DFT (r2SCAN) gives amorphous SiO$_{2}$ with one added Mo atom (total cell charge +2, mean over cells of the lowest-energy site) (remark: this method missed its lab check; a learned potential made the glass) a distance from Mo to its nearest neighbor of 2.10 Å. DFT (r2SCAN) gives amorphous Si$_{2}$N$_{2}$O with one added Mo atom (total cell charge +3, mean over cells of the lowest-energy site) (remark: this method missed its lab check; a learned potential made the glass; the guest binds to a flaw of the glass in some cells) a distance from Mo to its nearest neighbor of 2.01 Å. RPBE gives Mo substituting for Co at the basal ⟨a⟩ edge dislocation in Co (cobalt) (#194) (dislocation with 1/3⟨11-20⟩ Burgers vector on the (0001) slip plane, line parallel to ⟨1-100⟩, supercell length 8.7 Å per defect along the line) a shortest bond length of Mo at the dislocation core of 2.52 Å, a Löwdin Q(Mo), core site of -0.11 e, a Hirshfeld magnetic moment of Mo at the dislocation core of 0.60 μ_B, a distance of the lowest-energy site from the dislocation core centre of 4.3 Å and a ΔV/V (Voronoi) of its most favorable site in the clean core of 6.7 %. DFT (r2SCAN) gives interstitial Mo in amorphous SiOCN containing 11% H (total cell charge +1, mean over cells of the lowest-energy site) (remark: this method missed its lab check; the glass is a bond-switching model) a distance from Mo to its nearest neighbor of 2.06 Å.